Task: estimate the r²SCAN result for AgCdScSe3 (Cm).
Answer: calculated direct gap E_g,dir 1.685 eV